According to r2SCAN molecular dynamics, one impact of a neutral 50 eV Xe atom on clean m-HfO$_{2}$($\bar{1}$11) (θ = 0° from the surface normal, impact parameter b = 0.80 Å (O, depth 1.2 Å) and 1.59 Å (Hf, depth 1.2 Å), T$_{slab}$ = 0 K, depth = 0 at the topmost host atom, negative above) (remark: one trajectory, not a mean) has a kinetic energy of the projectile (at 1.3 fs) of 50.05 eV, a kinetic energy of the projectile (at 8.9 fs) of 50.08 eV, a kinetic energy of the projectile (at 16.5 fs) of 49.95 eV, a kinetic energy of the projectile (at 24.1 fs) of 48.88 eV, a kinetic energy of the projectile (at 31.8 fs) of 44.02 eV and a kinetic energy of the projectile (at 40.4 fs) of 30.31 eV. At the LC-ωPBE-D3(BJ)/SMD//B3LYP-D4 level, the aqueous cleavage of the W-O bond of WO2(OH)-OWO2OH (a cluster model of WO3) by H2SO4 (3 further explicit waters, etchant at 1 mol/L, its parts already together, a path on which the metal first binds the new group) (remark: this method missed its lab check; the metal has fewer neighbors than in many solids, so may react far more easily than its film; the metal may hold too few waters; ωB97M-V's barriers on metals are below measured ones; forms with a further bridge, which can be much lower, were left out) shows a Gibbs energy barrier at 25 °C (largest rise from the reactants or any minimum reached first) of 37.7 kJ/mol and a log10 of the Eyring rate per bond in s⁻¹ (25 °C, 1 mol/L of preassociated etchant) of 6.2. According to PBEsol ΔSCF on r2SCAN geometries, a Ti–Na defect pair ($\mathrm{Ti_{Mg}}$–$\mathrm{Na_{Mg}}$) in MgO (magnesium oxide) (charge +1, atom: O with 1 Ti at 1.93 Å, 4 Mg at 2.06 to 2.31 Å and 1 Na at 2.24 Å, 1.9 Å from the defect) (remark: such values missed their lab check) has a core-level O 1s binding-energy shift (relative to the perfect crystal) of 0.74 eV. At the HSE06 hybrid DFT level, Cd on Ga's site next to Ge on Ga's site in wurtzite GaN in P63mc (charge +1, spin 1/2, about C1 symmetry, nucleus: Ga with 4 N at 1.93 to 1.97 Å, 5.16 Å from the atom with the most spin) (remark: the isotropic part lacks core polarization) shows an isotropic ⁶⁹Ga hyperfine coupling a of -18.6 MHz and an axial ⁶⁹Ga hyperfine coupling b (A∥ = a + 2b) of 2.52 MHz. At the TASK level, a near-interface O vacancy holding 2 H atoms at SiO$_{2}$ on (11$\bar{2}$0)-oriented 4H-SiC (at a depth of 0.6 Å in amorphous SiO$_{2}$ from interface 1) (remark: one site in one model; one charge is only metastable; the same calculation in HSE06 missed its lab check) shows a transition level above valence band of 4H-SiC (-1/-2) of 3.08 eV. At the r2SCAN+rVV10//rev-vdW-DF2 level, the reaction H$_{2}$* → 2 H* on Ru(10$\bar{1}$5) precovered with 2.4 PhEt per nm² (1.69 nm² cell, PhEt: ethylbenzene) (remark: not checked against measurements; an adsorbed state may be short-lived; it may split as it lands) shows a reaction energy (each species adsorbed separately) of -1.41 eV. At the RPBE//r2SCAN+rVV10 level, the removal of one surface atom as Ti(g) on rearranged bare C54-TiSi$_{2}$(001) carrying 7.7 adsorbed O per nm² (1.57 nm² slab cell) (remark: not checked against measurements; a rebuilt layer, which a real surface needn't reach; an upper bound) shows a removal energy (at the easiest site found, with any ligands taken from the surface) of 6.33 eV. According to B2GP-PLYP-D3(BJ)//ωB97X-D3(BJ), the gas-phase dissociation FeCpEt(CO)2 → FeCpEt(CO) + CO (remark: not checked against measurements; a ground state's spin is unsure) has a bond dissociation energy at 0 K of 1.70 eV.